{"formula": "WSiC2", "sg": "P3m1", "xc": "PET-OMat-S (machine-learned potential)", "volume per atom [Å3/atom]": 11.7}
{"formula": "Hg3Ga", "sg": "P63/mmc", "xc": "DFT (PBE)", "E_f [eV atom⁻¹]": 0.05}